DFT results

According to r2SCAN, Ni on the Co site in Ca<sub>3</sub>ScCoO<sub>6</sub> [#167] (1-in-4 replacement) (remark: doubtful: the run may have ended in a false, metastable or unconverged electronic or spin state) has a cell spin magnetic moment of 13 μB and a max. atomic spin moment m<sub>s</sub> of 2.981 μB.
At the LDA level, neutral antisite W on the Br sublattice (site 1 of 2) in WCl<sub>2</sub>Br<sub>2</sub> [#71] (30-atom host supercell) shows a cell spin magnetic moment of 1.047 μB and a max. atomic spin moment m<sub>s</sub> of 0.488 μB.
According to r²SCAN+rVV10, vanadium on the Al site in silver aluminum telluride [#122] (1-in-8 replacement) has a cell spin magnetic moment of 2 μB and a max. atomic spin moment m<sub>s</sub> of 2.080 μB.
According to rev-vdW-DF2, Zn on the Al site in Ca<sub>2</sub>Al<sub>2</sub>Se<sub>5</sub> [#164] (1-in-8 replacement) (remark: doubtful: the moment doesn't fit the electron count, so bands are partly filled on this k-mesh) has a cell spin magnetic moment of 0.556 μB and a max. atomic spin moment m<sub>s</sub> of 0.112 μB.
At the PBEsol level, In on the Ta site in wolframite-type scandium tantalate (1-in-8 replacement) shows a cell spin magnetic moment of 2 μB and a max. atomic spin moment m<sub>s</sub> of 0.296 μB.
According to r2SCAN, Fe substituting for Mn in a sheet of Mn2NiO8 (1 in 6) has a cell spin magnetic moment of 7 μB and a max. atomic spin moment m<sub>s</sub> of 1.441 μB.
At the rVV10 level, a neutral Sb vacancy (site 1 of 2) in Sb2SnSe5 [P1] (32-atom cell) shows a cell spin magnetic moment of 1 μB and a max. atomic spin moment m<sub>s</sub> of 0.211 μB.
According to HSE06, Te on the I site in a sheet of AcFI<sub>2</sub> (1-in-18 replacement) has a cell spin magnetic moment of 1 μB and a max. atomic spin moment m<sub>s</sub> of 0.720 μB.
At the LDA level, Ir on the Si site in reidite (zirconium silicate) (Ir doping level: 12.5%) shows a cell spin magnetic moment of 1 μB and a max. atomic spin moment m<sub>s</sub> of 0.557 μB.
At the r2SCAN level, P on the S site (next to 1 Ga, 1 Mg and 2 Sc) in MgScGaS<sub>4</sub> [#74] (1-in-16 replacement) shows a cell spin magnetic moment of 1 μB and a max. atomic spin moment m<sub>s</sub> of 0.420 μB.
According to TASK, In on the Ge site in BGO (bismuth germanate) (1-in-6 replacement) has a cell spin magnetic moment of 1 μB and a max. atomic spin moment m<sub>s</sub> of 0.067 μB.
At the PBEsol level, Mn substituting for Sc (site 2 of 2) in Y3ScO6 [R-3] (1 in 4) (remark: doubtful: two programs disagree under PBEsol) shows a cell spin magnetic moment of 1.998 μB and a max. atomic spin moment m<sub>s</sub> of 1.916 μB.